Simulation summary

formula  system  functional  remark  result
oxidative reaction of CH3C(O)OOH with the Si–H bond of SiH$_2$(SiH$_3$)–H (a molecular model of silicon) in aqueous medium  3 further explicit waters, etchant at 1 mol/L, multistep oxidation  PBE0-D3(BJ)/SMD//B3LYP-D4  this method missed its lab check  complexation free energy at 25 °C (reactant complex minus separated reactants) 23.6 kJ/mol; Gibbs free energy change at 25 °C from the separated reactants to transition state 1 (Si-O bond-forming step) 119.0 kJ/mol; free energy of the adduct intermediate relative to the isolated reactants at 25 °C 99.0 kJ/mol; ΔG(25 °C) for separated reactants → TS2 (Si–H and O–O cleavage with H–O formation and H transfer) 126.7 kJ/mol; ΔG of the product complex vs. separated reactants (25 °C) -389.6 kJ/mol
Si-N bond-breaking reaction in wet etching of silicon nitride by aqueous F⁻ (cluster model Si(NH$_2$)$_2$F-NHSiH$_3$)  3 further explicit waters, etchant at 1 mol/L, associative path  ωB97M-V/SMD//B3LYP-D4  this method missed its lab check  complexation free energy at 25 °C (reactant complex minus separated reactants) 25.1 kJ/mol; Gibbs free energy difference ΔG at 25 °C of transition state 1 (Si-O formation accompanied by H transfer) with respect to the sum of the isolated reactants 71.7 kJ/mol; free energy of intermediate 1 (adduct) at 25 °C with respect to the separated reactants 53.1 kJ/mol; TS2 free energy vs. free reactants (2 H transfers, 25 °C) 65.2 kJ/mol; relative Gibbs energy of the adduct INT2 (25 °C, separated reactants as zero) -2.4 kJ/mol; ΔG‡ for Si-F bond formation via TS3 measured from the separated reactants at 25 °C 63.0 kJ/mol
aqueous cleavage of the Si-H bond of Si(AsH2)(SiH3)(OH)-H (a cluster model of silicon with arsenic) by HF2⁻  3 further explicit waters, etchant at 1 mol/L, associative path  r2SCAN-D4/SMD//B3LYP-D4  this method missed its lab check  complexation free energy at 25 °C (reactant complex minus separated reactants) 11.4 kJ/mol; Gibbs free energy change at 25 °C from the separated reactants to transition state 1 (Si-F bond-forming step) 44.0 kJ/mol; free energy of the adduct intermediate relative to the isolated reactants at 25 °C 29.3 kJ/mol; Gibbs energy change from the separated reactants to transition state 2 (Si–H bond scission accompanied by hydrogen transfer) at 25 °C 40.6 kJ/mol; ΔG of the product complex vs. separated reactants (25 °C) -72.4 kJ/mol
aqueous cleavage of the Hf-O bond of Hf(OH)3-OY(OH)2(H2O) (a cluster model of doped or mixed HfO2) by HF with H3O⁺  3 further explicit waters, etchant at 1 mol/L, its parts already together, a path on which the metal first binds the new group  LC-ωPBE-D3(BJ)/SMD//B3LYP-D4  this method missed its lab check; includes the metal's uptake of water; the metal may hold too few waters; forms with a further bridge, which can be much lower, were left out  complexation free energy at 25 °C (reactant complex minus separated reactants) -192.2 kJ/mol; Gibbs free energy change at 25 °C from the separated reactants to transition state 1 (Hf-F bond-forming step) -156.1 kJ/mol; G$_{rel}$ of the 1st intermediate (intact bond, new metal-bound group other than H2O, T = 25 °C, referenced to separated reactants) -228.9 kJ/mol; TS2 free energy vs. free reactants (2 H transfers, 25 °C) -185.6 kJ/mol; Gibbs energy of the 2nd intermediate with respect to the infinitely separated reactants at 25 °C (bond retained, new group other than water coordinated to the metal) -193.8 kJ/mol; Gibbs free energy of TS3 (Hf-O bond cleavage) relative to the separated reactants at 25 °C -188.1 kJ/mol